Simulation summary

trigonal HfTaS₂Se₂ (space group P3m1), P_{S} center (next to 3 Hf), 1 in 8; optB88-vdW (remark: doubtful: it includes the strain energy of another functional's geometry); ΔE_sub: 2.23 eV
tetragonal CaHfPd₆ (space group P4/mmm), Ba_{Ca} center, 1 in 4; PBEsol; ΔE_sub: 0.99 eV
orthorhombic Fr₂CdSe₂ (space group Ibam), Ga_{Cd} center, 1 in 6; r²SCAN+D4 (remark: doubtful: it includes the strain energy of another functional's geometry); ΔE_sub: 1.13 eV
hexagonal Cs₂Mo₃As₃ (space group P6̄m2), Ge_{As} center (site 2 of 2), 1 in 12; SevenNet-0 (machine-learned potential); ΔE_sub: 0.42 eV
triclinic ordered GaTe₀.₁₂₅Se₀.₃₇₅S₀.₅ (space group P1), Br_{Se} center (site 2 of 3), 1 in 6; LDA (remark: doubtful: it includes the strain energy of another functional's geometry); ΔE_sub: 0.65 eV
triclinic In₅GaP₂Sb₄ (space group P1), Cd_{In} center (site 3 of 5), 1 in 10; PBEsol; ΔE_sub: 0.47 eV
monoclinic PtCuTe₄ (space group P2/m), Ag_{Cu} center, 1 in 8; LDA (remark: doubtful: it includes the strain energy of another functional's geometry); ΔE_sub: 0.09 eV
BeCu2SiTe4 (space group I-42m), Mn substituting for Cu, 1 in 8; r²SCAN+rVV10; ΔE_sub: 0.17 eV
tetragonal Rh₂Pd (space group I4/mmm), Cu_{Rh} center, 1 in 18; AM05 (remark: doubtful: it includes the strain energy of another functional's geometry); ΔE_sub: 0.20 eV
K2Li3I5 (space group C2/m), Na substituting for Li (4-fold site), 1 in 9; PBEsol; ΔE_sub: 0.15 eV
rhombohedral MgPb₃S₂Se₂ (space group R3m), Bi_{Pb} center (next to 6 S), 1 in 12; LDA (remark: doubtful: it includes the strain energy of another functional's geometry); ΔE_sub: 0.91 eV
monoclinic Sc₅BiTe₄ (space group C2/m), P_{Te} center (site 1 of 2), 1 in 12; r²SCAN+SOC (remark: doubtful: it includes the strain energy of another functional's geometry); ΔE_sub: -1.68 eV